Relaxed structures from a DFT study of these cases:
- a single Cu adatom on Ru(0001), with a full layer of H in fcc hollows
- a 2-atom Cu cluster on Ru(0001), with a full layer of H in fcc hollows
- a 3-atom Cu cluster on Ru(0001), with a full layer of H in fcc hollows
- a 4-atom Cu cluster on Ru(0001), with a full layer of H in fcc hollows
- a 5-atom Cu cluster on Ru(0001), with a full layer of H in fcc hollows
- a 6-atom Cu cluster on Ru(0001), with a full layer of H in fcc hollows

They can include metastable forms and reference structures, such as a clean host or a free molecule. Learned potentials proposed many of the starting structures, and made any amorphous part.

A slab (CuH16Ru64), relaxed in r2SCAN+rVV10 with the first 32 atoms held:
81
Lattice="10.788 0 0 -5.394 9.3427 0 0 0 25.9" pbc="T T F"
Ru -0.002 1.559 2
Ru 2.695 1.559 2
Ru 5.392 1.559 2
Ru 8.089 1.559 2
Ru -1.35 3.894 2
Ru 1.347 3.894 2
Ru 4.044 3.894 2
Ru 6.741 3.894 2
Ru -2.699 6.23 2
Ru -0.002 6.23 2
Ru 2.695 6.23 2
Ru 5.392 6.23 2
Ru -4.047 8.566 2
Ru -1.35 8.566 2
Ru 1.347 8.566 2
Ru 4.044 8.566 2
Ru 1.347 0.78 4.126
Ru 4.044 0.78 4.126
Ru 6.741 0.78 4.126
Ru 9.438 0.78 4.126
Ru -0.002 3.116 4.126
Ru 2.695 3.116 4.126
Ru 5.392 3.116 4.126
Ru 8.089 3.116 4.126
Ru -1.35 5.452 4.126
Ru 1.347 5.452 4.126
Ru 4.044 5.452 4.126
Ru 6.741 5.452 4.126
Ru -2.699 7.787 4.126
Ru -0.002 7.787 4.126
Ru 2.695 7.787 4.126
Ru 5.392 7.787 4.126
Ru -0.002 1.561 6.233
Ru 2.694 1.558 6.229
Ru 5.394 1.558 6.229
Ru 8.089 1.561 6.233
Ru -1.351 3.895 6.233
Ru 1.345 3.896 6.234
Ru 4.043 3.896 6.229
Ru 6.742 3.896 6.234
Ru -2.699 6.23 6.233
Ru -0.002 6.23 6.233
Ru 2.693 6.23 6.233
Ru 5.394 6.23 6.233
Ru -4.046 8.565 6.233
Ru -1.351 8.564 6.234
Ru 1.345 8.565 6.233
Ru 4.044 8.566 6.217
Ru 1.36 0.788 8.34
Ru 4.044 0.779 8.342
Ru 6.727 0.788 8.34
Ru 9.438 0.809 8.34
Ru 0 3.123 8.343
Ru 2.695 3.116 8.342
Ru 5.393 3.116 8.342
Ru 8.087 3.123 8.343
Ru 1.342 5.446 8.343
Ru 4.043 5.437 8.34
Ru 6.746 5.446 8.343
Ru -1.35 5.452 8.343
Ru -2.691 7.785 8.343
Ru -0.009 7.785 8.343
Ru 2.67 7.773 8.339
Ru 5.417 7.773 8.34
H 2.699 0.005 9.381
H 5.389 0.005 9.381
H 1.352 2.338 9.381
H 4.044 2.337 9.371
H 6.736 2.338 9.381
H 9.438 2.331 9.384
H 0 4.672 9.385
H 2.697 4.668 9.381
H 5.391 4.668 9.381
H 8.087 4.671 9.385
H -1.35 7.011 9.385
H 1.353 7.012 9.384
H 6.736 7.012 9.383
H 0.049 0.028 9.459
H 8.041 0.029 9.458
H 4.047 6.952 9.46
Cu 4.044 8.564 10.334
